DFT results

reaction of adsorbed HCOOH with adsorbed Br to give adsorbed HCOO and adsorbed HBr on Mo(321) pre-covered with 6.3 Br atoms per nm², 1.11 nm² surface supercell by harmonic transition-state theory on RPBE//rev-vdW-DF2 (remark: the layer rearranges into a higher form than its reference, and a lower one may exist) => log10 of the forward rate coefficient in s⁻¹ per surface site at 200 °C, for unit coverages of the reactants -0.4, log10 of the forward rate coefficient in s⁻¹ per surface site at 300 °C, for unit coverages of the reactants 2.0, log10 of the forward rate coefficient in s⁻¹ per surface site at 400 °C, for unit coverages of the reactants 3.7, log10 of the reverse rate coefficient in s⁻¹ per surface site at 300 °C, for unit coverages of the reacting species 1.9
reaction AlI3* → AlI2* + I* on Al-terminated γ-TiAl(110) precovered with 8.8 CH3 per nm², 1.37 nm² surface supercell by harmonic transition-state theory on r²SCAN+rVV10//rev-vdW-DF2 (remark: the same calculation in rev-vdW-DF2 missed its lab check on clean surfaces' barriers; the surface itself rearranges; an adsorbed state may be short-lived; it may split as it lands; the layer has a lower arrangement that the search missed; the barrier may be too high, as the path starts above the reactants' lowest state; the saddle has no imaginary mode on a rigid slab; the search may have missed a lower arrangement of the layer; may include a further rebuilding of the surface; the layer is metastable; the slab's lower magnetic state isn't used; may be too fast, as any rise to the separated fragments isn't counted) => log10(k1/s⁻¹), forward step, T = 200 °C 5.9, log10(k1/s⁻¹), forward step, T = 300 °C 6.9, log10(k1/s⁻¹), forward step, T = 400 °C 7.7
reaction Ni(dmap)* → Ni* + dmap* on Ni(111), dmap: 1-dimethylamino-2-propoxide by harmonic transition-state theory on r²SCAN+rVV10//rev-vdW-DF2 (remark: the same calculation in rev-vdW-DF2 missed its lab check on barriers; no saddle, as the path falls straight to the products) => log10(k1/s⁻¹), forward step, T = 200 °C 8.0, log10(k1/s⁻¹), forward step, T = 300 °C 8.6, log10(k1/s⁻¹), forward step, T = 400 °C 9.0, log10 of the reverse rate coefficient in s⁻¹ per surface site at 300 °C, for unit coverages of the reacting species 11.0
reaction Ru(C6H6)(chd)* → Ru(chd)* + C6H6* on Al/Ru-terminated RuAl(110), chd: 1,3-cyclohexadiene by harmonic transition-state theory on optB88-vdW//rev-vdW-DF2 (remark: the same calculation in rev-vdW-DF2 missed its lab check on barriers; the path may rise further; only an estimate, as no saddle converged) => log10(k1/s⁻¹), forward step, T = 200 °C -2.1, log10(k1/s⁻¹), forward step, T = 300 °C 0.3, log10(k1/s⁻¹), forward step, T = 400 °C 2.0, log10 of the reverse rate coefficient in s⁻¹ per surface site at 300 °C, for unit coverages of the reacting species -17.4, base-10 logarithm of the reactive sticking coefficient at 300 °C -7.8